Simulation summary

* wolframite-type GaTaO4 (P2/c), +2% biaxial strain in the (010) plane: HSE06 hybrid DFT first-shell O bond distance (max.) 2.115 angstrom, strain perpendicular to the (010) plane -1.738 %
* C6H14N4O4Te2 (P-1, no. 2), external pressure of 1 GPa: r²SCAN+D3(BJ) first-shell O bond distance (max.) 1.444 angstrom, dilatation ΔV/V -9.200 %